GeSe, Br substituting for Se in a sheet, 1 in 18 / RPBE / E_vac − E_F 3.22 eV
monoclinic MoTaSe4 (space group Cm), ultrathin sheet, thickness of 2 layers / PBE+D3(BJ) / E_vac − E_F 5.41 eV
L11 CuNi(10-10), 5.7 Å thick / PBEsol / E_vac − E_F 4.90 eV
Zr3CN (space group R-3), (0001) surface, 21.1 Å film / LDA / E_vac − E_F 4.84 eV
hexagonal tantalum monocarbide(11-20) (space group P63/mmc), 5.6 Å thick / PBE / E_vac − E_F 4.01 eV [measured: TaC (Fm-3m): work function = 3.8 eV]
tetragonal NiCoMn2(110) (space group P4/mmm), 4.0 Å thick / BLYP (remark: doubtful) / E_vac − E_F 4.10 eV
zirconium pentatelluride, neutral zirconium-site vacancy in a sheet, 36-atom simulation cell / PBEsol / E_vac − E_F 4.83 eV
hexagonal Zn3Sc(0001) (space group P63/mmc), 4.4 Å thick / AM05 / E_vac − E_F 3.61 eV
orthorhombic VTiSi4(110) (space group F222), 4.1 Å thick / PBE / E_vac − E_F 3.95 eV
orthorhombic RuLuB4(010) (space group Pbam), 5.7 Å thick / r²SCAN / E_vac − E_F 4.40 eV
tetragonal Au3Pd(100) (space group I4/mmm), 8.1 Å thick / r²SCAN / E_vac − E_F 5.15 eV
orthorhombic ordered Zr0.5Ti0.5PtSi(100) (space group Pmn21), 3.9 Å thick / PBE / E_vac − E_F 4.31 eV